DFT results

According to PBE0-D3(BJ)//ωB97X-D3(BJ), the product complex of the gas-phase protolysis Al(CH3)2Cl + HI → Al(CH3)2I + HCl (singlet) (remark: not checked against measurements) has an enthalpy at 298 K relative to the separated reactants of -21.5 kJ/mol.